DFT results

DFT (r2SCAN) gives Mg2RuSi2 [#12] a plasma energy of 3.61 eV, a r.m.s. Fermi speed of 4.81 ×10⁵ m/s, a ρ·λ of 19.5 ×10⁻¹⁶ Ω m², a ħω_p,min of 3.10 eV, a maximum Drude plasma frequency of 4.14 eV and a ρ × λ (best axis) of 14.5 ×10⁻¹⁶ Ω m². r2SCAN+U gives CuMg31O32 [#123] a net magnetization of 0.020 T. DFT (r2SCAN) gives Hf2ON2 [#1] an energy above the ground-state hull of 0.0 meV/atom, a crystal binding energy relative to isolated atoms of 7.50 eV/atom, a crystallographic density Dx of 10.49 g/cm^3 and a formation energy with SOC of -2.464 eV/atom. DFT (r2SCAN) gives Sr2InSi2 [P4/mbm] a reflectance at 450 nm of 44 %, a reflectance at 550 nm of 51 %, a reflectance at 633 nm of 48 % and a reflectance at 650 nm of 47 %. hybrid DFT (HSE06) gives LiPuBr4 [#10] a theoretical VBM–CBM gap of 3.37 eV. r2SCAN+rVV10 shifted to the HSE06 gap predicts that C15H8Br2O3 [#2] has a theoretical absorption onset relative to the band gap of 0.06 eV, an optical absorption edge at 10 μm⁻¹ (direct transitions only) of 3.17 eV, a direct optical absorption coefficient α at λ = 589 nm of 0.00 per μm and a limiting efficiency of a 0.5-micrometre-thick solar cell based on the direct absorption spectrum of 3.6 %. r2SCAN+rVV10 gives BaI3 [#2] an occupation n_5p per Ba atom of 6.0, a DOS-weighted average of E − E_VBM over occupied Ba 5p states of -12.47 eV, an occupation n_5p per I atom of 5.5 and a DOS-weighted average of E − E_VBM over occupied I 5p states of -1.45 eV. r2SCAN+rVV10 predicts that C14H18N2O5Zn [#15] has a formation energy per atom of -0.37 eV/atom. DFT (r2SCAN) gives cubanite (CuFe2S3) [#62] an electron effective mass along a of 1.7 m_e, an electron effective mass along [001] of 2.4 m_e and an electron mass parallel to the b-axis of 3.5 m_e. r2SCAN+U+rVV10 shifted to the HSE06 gap predicts that Tl2VBr6 [C2/m] has a theoretical absorption onset relative to the band gap of 0.21 eV, an optical absorption edge at 10 μm⁻¹ (direct transitions only) of 1.79 eV, a direct optical absorption coefficient α at λ = 589 nm of 16 per μm and a limiting efficiency of a 0.5-micrometre-thick solar cell based on the direct absorption spectrum of 26.9 %. r2SCAN+rVV10 predicts that C5H4OS3 [P21/c] has a formation energy per atom of -0.08 eV/atom. DFT (r2SCAN) gives TmNi2P2 [#139] a partial DOS of Tm 5d states at EF per eV and Tm atom of 0.26, a partial DOS of Ni 3d states at EF per eV and Ni atom of 0.33 and a partial DOS of P 3p states at EF per eV and P atom of 0.17. DFT (r2SCAN) predicts that ZrTiBi [P4/nmm] has a maximum spin moment within an atomic sphere of 0.34 μ_B. DFT (r2SCAN) gives ZrTi2GaC [#123] an EFG tensor eigenvalue Vzz for C of 0.54 ×10²¹ V/m² and a η of the EFG at C of 0.00. r2SCAN+rVV10 gives Tl3Mg2PaTe6 [#12] a formation energy per atom of -0.77 eV/atom. DFT (r2SCAN) gives EuGe2 [#65] a crystallographic density Dx of 6.97 g/cm^3. In the lab, EuGe2 (hexagonal, EuGe2 type, P-3m1) shows a density of 6.67 g/cm³ (pycnometry).